Computed values

crystal	space group	system	method	remark	density of states within about 0.4 eV of the Fermi level [states/eV per atom]
Zr$_{2}$NiAl$_{8}$ intermetallic	P4/mmm	neutral vacant aluminum site (Va$_{Al}$) (site 2 of 3), 33-atom cell	HSE06	-	0.275
YPd$_{5}$Ga intermetallic	P4/mmm	cadmium at the gallium position (Cd$_{Ga}$), 1 in 4	HSE06	-	0.264
titanium telluride Ti$_{5}$Te$_{8}$	C2/m	neutral vacant tellurium site (Va$_{Te}$) (site 2 of 3), 26-atom cell	HSE06	-	0.470
A15 Ti$_{3}$Ir	-	magnesium at the iridium position (Mg$_{Ir}$), 25% Mg	HSE06	-	0.971
barium lanthanum nickel arsenide BaLaNi$_{2}$As$_{2}$	P-3m1	-	PBEsol	-	0.665
In$_{5}$N$_{3}$P$_{2}$	Cm	mercury at the indium position (Hg$_{In}$) (site 3 of 5), 1 in 15	r²SCAN+SOC	-	0.119
HfNi4Au	F-43m	neutral Au-on-Ni antisite, 24-atom cell	PBEsol	-	0.671
TiVCSi	Pmm2	-	v2-sregTM	-	0.634
Ba2GaTe4	P21/m	neutral H interstitial, 28-atom cell	MS0	doubtful	0.112
scandium silicide Sc$_{5}$Si$_{3}$	P6$_{3}$/mcm	bismuth at the scandium position (Bi$_{Sc}$) (8-fold site), 3.33% Bi	HSE12s	-	0.469
Ti$_{6}$PdSn intermetallic	Pm-3	neutral antisite titanium on the tin sublattice (Ti$_{Sn}$), 32-atom cell	PBEsol	-	1.334
hafnium niobium telluride HfNbTe$_{4}$	P-3m1	neutral antisite hafnium on the niobium sublattice (Hf$_{Nb}$), 24-atom cell	vdW-DF-cx	-	0.471